First-principles data

Within r2SCAN+rVV10, orthorhombic Sn<sub>2</sub>In<sub>2</sub>CsBr<sub>7</sub> (space group No. 44) is found to have a d<sub>NN</sub>(Sn–Br) of 2.69 Å, a d<sub>NN</sub>(In–Br) of 2.99 Å and a d<sub>NN</sub>(Cs–Br) of 3.70 Å.